Computed values

With DFT-LDA, we obtain for a (1 1 0)-oriented W surface (6.7 Å thick layer) (remark: doubtful: it includes the strain energy of another functional's geometry) a γ_surf of 3.8 J/m2. When W (Im-3m) is measured, the mean surface energy is 2.9 J/m² (crystal-vapour).